Simulation summary

crystal & system & functional & remark & result \\
\hline
an O vacancy near the interface of amorphous HfO2 on amorphous Al2O3 & 5.0 Å into the amorphous Al2O3 from interface 1, at a site bonded to 3 Al & HISS & one site in one model; a metastable level in HSE06; includes a wider rearrangement of the stack; not converged with the cell's size; an unsure charge correction; the same calculation in HSE06 missed its lab check & thermodynamic transition level ε(+1/0) relative to the valence band maximum of amorphous HfO$_2$ 3.99 eV \\
oxygen-vacancy–nitrogen complex near the amorphous HfO$_2$/amorphous SiO$_2$ interface (model no. 2) & 0.3 Å into the amorphous HfO2 from interface 1 & HISS & one site in one model; the passivant doesn't stay bonded at the defect; includes a wider rearrangement of the stack; its depth differs with its charge; the same calculation in HSE06 missed its lab check & thermodynamic transition level ε(+4/+1) relative to the valence band maximum of amorphous HfO$_2$ 1.69 eV \\